[HSE06] Zn3Si2GeP6 (space group C2): mean distance from Ge to its 4 nearest neighbours = 2.357 Å, mean distance from Si to its 4 nearest neighbours = 2.278 Å
[r2SCAN+D3(BJ)] Cs2Cu3F12Sn (space group No. 166), neutral Cs monovacancy, calculated in a cell of 36 atoms (remark: not the ground state; doubtful: the moment doesn't fit the electron count, so bands are partly filled on this k-mesh): net spin moment of the cell = 6.556 μB, largest spin moment on one atom = 0.860 μB
[r2SCAN] Ni2ScZr (space group No. 225): volume = 16 Å³/atom
[r2SCAN] GeNi5, (100) film, thickness t ≈ 11 Å: net magnetic moment = 0.3 μB/atom
[PBEsol] TaIrRh (space group P63/mmc), neutral Rh vacancy, 36-atom cell: density of states within about 0.4 eV of the Fermi level = 0.594 states/eV per atom
[r2SCAN+SOC] GaSr3Zn3 (space group No. 2), Hg incorporated on the Zn sublattice (next to 2 Zn), on 1 of 12 sublattice sites: density of states within about 0.4 eV of the Fermi level = 0.620 states/eV per atom
[PBEsol] Mo2RuTe4 (space group P1), neutral Ru vacancy (site 2 of 2), 28-atom cell, from the pure elements: formation energy = 2.3 eV
[r2SCAN] BiGeScTe2Y3 (space group No. 6): transverse speed of sound in a polycrystal = 2.521 km/s, elastic Debye temperature = 273.4 K
[r2SCAN-L] Ir2TaTi (space group No. 123), neutral Ir on the Ti site, calculated in a cell of 32 atoms: density of states within about 0.4 eV of the Fermi level = 0.570 states/eV per atom
[AM05] Ba2Ir3O9 (space group No. 197), P incorporated on the O sublattice (site 2 of 2), on 1 of 18 sublattice sites: density of states within about 0.4 eV of the Fermi level = 0.502 states/eV per atom
[PBEsol] Ca3N3Ta (001) (space group No. 63), film thickness 5.1 Å: surface energy = 0.8 J/m2
[PET-OMat-S (machine-learned potential)] AgBaGaMg (11-20) (space group No. 160), film thickness 7.0 Å: surface energy = 0.5 J/m2
[HSE06] AlGa4P3Sb2 (010) (space group No. 8), film thickness 6.1 Å: calculated band gap = 0.8 eV
[HSEsol] AuKSe (010) (space group No. 63), film thickness 4.1 Å: calculated band gap = 2.8 eV
[LDA] Al6AsN5 (space group No. 157) (remark: doubtful): hole mass (harmonic mean over directions) = 1.605 m_e
[LDA] PdPt2Zn3Zr3 (10-10) (space group No. 189), film thickness 12.4 Å: density of states within about 0.2 eV of the Fermi level = 0.730 states/eV per atom